DFT results

According to optB88-vdW//rev-vdW-DF2, the reaction CH3NH* → CH3N* + H* on Co/Si-terminated CoSi2(110) (remark: the same calculation in rev-vdW-DF2 missed its lab check) has an E$_{a}$ from the adsorbed reactant of 1.13 eV.
According to RPBE//rev-vdW-DF2, the reaction Ti(CH3)2Cp2* → Ti(cyclo[CCHCHCHCH])(CH3)2(Cp)* + H* on Al-terminated Al3Ti(110) precovered with 2.7 CH3CH(CH2)CH3 per nm² (1.87 nm² cell) (remark: the program warned about an electronic state; an adsorbed state may be short-lived; it may split as it lands; the barrier may be too high, as the path starts above the reactants' lowest state; the reactant is unbound in this method, so this means little) has an E$_{a}$ from the adsorbed reactant of 2.10 eV.
At the r2SCAN+rVV10//rev-vdW-DF2 level, the elementary step MoBr$_{3}$* + * → MoBr$_{2}$* + Br* on Mo$_{3}$Si(110) with Si termination (remark: the same calculation in rev-vdW-DF2 missed its lab check) shows an E$_{a}$ from the adsorbed reactant of 0.22 eV.
At the optB88-vdW//rev-vdW-DF2 level, the splitting of surface-bound MoONCl$_{2}$ into surface-bound MoONCl and one chlorine adatom on the (001) face of beta-Mo$_{2}$N terminated by molybdenum and nitrogen (remark: the same calculation in rev-vdW-DF2 missed its lab check) shows an E$_{a}$ from the adsorbed reactant of 0.13 eV.
At the rev-vdW-DF2 level, MoO$_{2}$I$_{2}$* → MoOI$_{2}$* + O* on Mo(110) precovered with 23.2 B/nm² (in-plane cell area 1.12 nm²) (remark: this method missed its lab check on clean surfaces' barriers; the path may rise further; only an estimate, as no saddle converged) shows an E$_{a}$ from the adsorbed reactant of 0.16 eV and a transition-state energy referenced to the vapour-phase reactant of -1.44 eV.
At the optB88-vdW//rev-vdW-DF2 level, the reaction CH2NH2* → CH2NH* + H* on Al/Rh-terminated RhAl(110) (remark: the same calculation in rev-vdW-DF2 missed its lab check) shows an E$_{a}$ from the adsorbed reactant of 1.01 eV.
According to rev-vdW-DF2, the reaction W(CH3C(CH2)(CH3)N)* → W* + CH3C(CH2)(CH3)N* on Si-terminated tetragonal WSi2(112) (remark: this method missed its lab check; the saddle has no imaginary mode on a rigid slab; the barrier may be too low, as DFT didn't follow the whole path; a much lower path may exist; an earlier saddle may be higher) has an E$_{a}$ from the adsorbed reactant of 1.56 eV.
At the r2SCAN+rVV10//rev-vdW-DF2 level, CH$_{3}$C(O)O* → CH$_{2}$C(O)O* + H* on Ru(10$\bar{1}$5) (remark: the same calculation in rev-vdW-DF2 missed its lab check) shows an E$_{a}$ from the adsorbed reactant of 0.91 eV.
At the rev-vdW-DF2 level, the reaction Ni(tmeda)Cl2* → NiCl2* + tmeda* on Al/Ni-terminated NiAl(110) (tmeda: tetramethylethylenediamine) (remark: this method missed its lab check; the path may rise further; only an estimate, as no saddle converged) shows an E$_{a}$ from the adsorbed reactant of 0.43 eV and a transition-state energy referenced to the vapour-phase reactant of -1.18 eV.
At the r2SCAN+rVV10//rev-vdW-DF2 level, the reaction cyclo[CCHCHCHCHCH]* → CHCHCHCHCHC* on Si-terminated tetragonal MoSi2(112) (remark: the same calculation in rev-vdW-DF2 missed its lab check; the surface itself rearranges; a much lower path may exist) shows an E$_{a}$ from the adsorbed reactant of 2.37 eV.
According to RPBE//rev-vdW-DF2, Si–I bond scission (SiI* → I* + Si*) on Si-terminated C54-TiSi$_{2}$(111) (remark: the saddle is mainly another motion than the bond's breaking) has an E$_{a}$ from the adsorbed reactant of 0.40 eV.
According to RPBE//rev-vdW-DF2, the elementary step SiH$_{2}$N(CH$_{3}$)$_{2}$* + * → N(CH$_{3}$)$_{2}$* + SiH$_{2}$* on Si-terminated TaSi$_{2}$(10$\bar{1}$2) (remark: the barrier may be too low, as DFT didn't follow the whole path) has an E$_{a}$ from the adsorbed reactant of 0.63 eV.
According to rev-vdW-DF2, the splitting of surface-bound Ta(NH$_{2}$)(HF)F$_{3}$ into surface-bound Ta(NH$_{2}$)F$_{3}$ and HF on the nitrogen-terminated (10$\bar{1}$1) face of the epsilon phase of TaN (remark: this method missed its lab check; freeing the products takes more than this barrier; a reactant or product has no intact minimum) has an E$_{a}$ from the adsorbed reactant of 0.11 eV.
According to RPBE//rev-vdW-DF2, CH$_{2}$CO* → CH$_{2}$* + CO* on Pt(111) has an E$_{a}$ from the adsorbed reactant of 0.99 eV and a transition-state energy referenced to the vapour-phase reactant of -0.10 eV.
At the rev-vdW-DF2 level, the splitting of cyclo[CH(SiI$_{3}$)CHCHCHCH] into cyclo[CH(SiI$_{2}$)CHCHCHCH] and atomic iodine on silicon-terminated PtSi(011) (all species adsorbed, axes b < a < c) (remark: this method missed its lab check) shows an E$_{a}$ from the adsorbed reactant of 0.56 eV and a transition-state energy referenced to the vapour-phase reactant of -1.78 eV.
At the RPBE//rev-vdW-DF2 level, the bond-breaking step that turns adsorbed CH$_{3}$CH$_{2}$CH$_{3}$ into adsorbed CH$_{3}$CH$_{2}$CH$_{2}$ plus hydrogen adatom on Al/Sc-terminated Al$_{3}$Sc(111) (remark: the reactant is unbound in this method, so this means little) shows an E$_{a}$ from the adsorbed reactant of 1.64 eV.
According to RPBE//rev-vdW-DF2, CHCHCHCHCHO* → CHCHCHCHCO* + H* on Co(0001) has an E$_{a}$ from the adsorbed reactant of 0.35 eV.
At the rev-vdW-DF2 level, the reaction Si(CH3)3(N(CH3)2)* → Si(CH3)2(N(CH3)2)* + CH3* on W(110) (remark: this method missed its lab check) shows an E$_{a}$ from the adsorbed reactant of 0.57 eV and a transition-state energy referenced to the vapour-phase reactant of -0.56 eV.
According to optB88-vdW//rev-vdW-DF2, the reaction BOC(CF3)(CHC(CF3)(O))* → hfac* + B* on Rh(211) (hfac: hexafluoroacetylacetonate) (remark: the same calculation in rev-vdW-DF2 missed its lab check; the barrier may be too low, as DFT didn't follow the whole path) has an E$_{a}$ from the adsorbed reactant of 1.45 eV.
At the RPBE//rev-vdW-DF2 level, the reaction SiH2Cl2* → SiH2Cl* + Cl* on Si-terminated NbSi2(10-12) precovered with 5.2 I per nm² (1.53 nm² cell) (remark: the surface itself rearranges; the reactant is unbound in this method, so this means little) shows an E$_{a}$ from the adsorbed reactant of 1.49 eV.
According to optB88-vdW//rev-vdW-DF2, the elementary step CH$_{2}$CN* + * → CHCN* + H* on NiSi$_{2}$(111) with Si termination (remark: the same calculation in rev-vdW-DF2 missed its lab check) has an E$_{a}$ from the adsorbed reactant of 1.24 eV.
At the rev-vdW-DF2 level, scission of SiH$_{2}$Cl* into SiHCl* and H* on the (100) face of the δ phase of Ni$_{2}$Si terminated by Ni (axes b < a < c) (remark: this method missed its lab check) shows an E$_{a}$ from the adsorbed reactant of 0.30 eV.
According to r2SCAN+rVV10//rev-vdW-DF2, CH3CH2C(O)CHCCHCH* → CH3CH2C(O)CHCCHC* + H* on Ir(211) (remark: the same calculation in rev-vdW-DF2 missed its lab check) has an E$_{a}$ from the adsorbed reactant of 0.83 eV.
At the optB88-vdW//rev-vdW-DF2 level, the decomposition NH$_{2}$* → NH* + H* over MnP-structured RhSi (011), Si termination, axes b < a < c (remark: the same calculation in rev-vdW-DF2 missed its lab check) shows an E$_{a}$ from the adsorbed reactant of 1.88 eV.
At the r2SCAN+rVV10//rev-vdW-DF2 level, the reaction SiI2CH3* → CH3* + SiI2* on Si-terminated TiSi(210) (axes b < c < a) (remark: the same calculation in rev-vdW-DF2 missed its lab check; further bonds break past the saddle) shows an E$_{a}$ from the adsorbed reactant of 2.04 eV.
At the r2SCAN+rVV10//rev-vdW-DF2 level, the reaction Co(tmeda)(C2H5)Cl* → Co(tmeda)(C2H4)Cl* + H* on Al/Co-terminated CoAl(110) (tmeda: tetramethylethylenediamine) (remark: the same calculation in rev-vdW-DF2 missed its lab check; the energy of spin polarization is rev-vdW-DF2's; the program warned about an electronic state; the slab's lower magnetic state isn't used) shows an E$_{a}$ from the adsorbed reactant of 0.27 eV.
According to rev-vdW-DF2, Ru(CH3CH(CH2)CH3)Cl3* → RuCl3* + CH3CH(CH2)CH3* on the Al-terminated RuAl(100) surface (remark: this method missed its lab check) has an E$_{a}$ from the adsorbed reactant of 1.19 eV.
At the RPBE//rev-vdW-DF2 level, the elementary step CH$_{3}$N(CH$_{2}$)CH$_{3}$* + * → N(CH$_{3}$)$_{2}$* + CH$_{2}$* on Al-terminated Al$_{3}$Ta(110) shows an E$_{a}$ from the adsorbed reactant of 1.53 eV.
According to rev-vdW-DF2, the bond-breaking step that turns adsorbed CH$_{2}$CCHC into adsorbed CH$_{2}$CCC plus hydrogen adatom on Ni/Si-terminated NiSi(111) (remark: this method missed its lab check) has an E$_{a}$ from the adsorbed reactant of 1.50 eV.
According to optB88-vdW//rev-vdW-DF2, splitting of chemisorbed AlH$_{2}$(CH$_{3}$) into adsorbed AlH(CH$_{3}$) and a hydrogen adatom on Al-terminated θ-CuAl$_{2}$(001) (remark: the same calculation in rev-vdW-DF2 missed its lab check) has an E$_{a}$ from the adsorbed reactant of 0.34 eV and a transition-state energy referenced to the vapour-phase reactant of -1.55 eV.
According to RPBE//rev-vdW-DF2, CHC* ⟶ C2* + H* at the Al-terminated (110) facet of γ-phase TiAl has an E$_{a}$ from the adsorbed reactant of 1.38 eV.
At the r2SCAN+rVV10//rev-vdW-DF2 level, the reaction CH3C(N)NCH2O* → CH3C(N)NCHO* + H* on Cu(111) (remark: the same calculation in rev-vdW-DF2 missed its lab check) shows an E$_{a}$ from the adsorbed reactant of 0.79 eV.